When Sn₂CuAg₅ in #6 (+3.38% shear strain between [001] and [010]) is calculated with PET-OMat-S (machine-learned potential), the energy relative to the unstrained cell is 1.127 meV/atom and the shear stress is 0.592 GPa. When ordered HgSe₀.₂₅Te₀.₇₅ in #156 is calculated with DFT-PBEsol, the elastic constant C44 is 11.39 GPa, the Poisson's ratio (Hill average) is 0.360, the longitudinal speed of sound in a polycrystal is 2.779 km/s, the transverse speed of sound in a polycrystal is 1.300 km/s and the elastic Debye temperature is 135.5 K. When CdV₂O₆ (cadmium metavanadate) in #12 is calculated with LAK, the mean electron effective mass is 3.97 electron masses. We ran HSE06@PBE on ordered Na₀.₅Li₀.₅NbO₃ in #146 (-1.6% uniaxial strain along [0001]) and found that its calculated band gap is 5.20 eV. We ran DFT-PBEsol on Ca2CdNiO6 in P4/mmm (on the lattice of Ca2CuNiO6) and found that its mean distance to the nearest neighbour is 1.959 Å and its mean distance from the Cd site to its 6 nearest neighbours is 1.914 Å. When MgGeNP in #156 is calculated with DFT-PBEsol, the static dielectric constant is 11.3. When GaAlN2 in P3m1 (+1% biaxial strain in the (0001) plane) is calculated with BLYP, the volume is 11.7 Å³ per atom. We ran optB88-vdW on I-aurous bromide in #141 (+3% biaxial strain in the (001) plane, other dimensions held) and found that its calculated smallest direct gap is 1.717 eV.